Simulation summary

At the r2SCAN-L level, cubic BaMoO3 shows a mean density of states in a window of roughly ±0.4 eV centred on EF of 0.409 states/eV per atom.
According to PET-MAD-S 1.6 (machine-learned potential), a V_In[0] center (site 1 of 4) in BiIn9Sn2 in P4/mmm (24-atom cell, from the pure elements) has a defect formation enthalpy ΔHf of 0.15 eV.
At the PBEsol+DMFT level, the (100) surface of K2PdS2 in Immm (7.2 Å film) shows a long-time d-shell moment in the paramagnet (maximum over sites) of 0.011 μB and a largest instantaneous d-shell magnetic moment of 0.749 μB.
According to PBEsol+SOC, MgPb3S3Se in Cm (remark: doubtful: it includes the strain energy of another functional's geometry) has a formation enthalpy of -0.68 eV/atom.
According to HSE, CaMnRuSi2 in I-4m2 has a magnetization M of 0.61 μB/atom.
At the vdW-DF3-opt2 level, Cu3Ir in R-3m (remark: doubtful) shows a ⟨vF⟩ of 4.769 10⁵ m/s.
At the r²SCAN level, Cu substituting for Pd (site 3 of 3) in Fe3Co4Pd3 in P3m1 (11.1% Cu) shows a mean density of states in a window of roughly ±0.4 eV centred on EF of 0.783 states/eV per atom, a spin polarisation in the vicinity of the Fermi level of -65.56 % and a maximum local spin moment of 2.891 μB.
According to r²SCAN, the (110) surface of MgIr2In in Fm-3m (11.1 Å film) has a work function φ of 4.61 eV.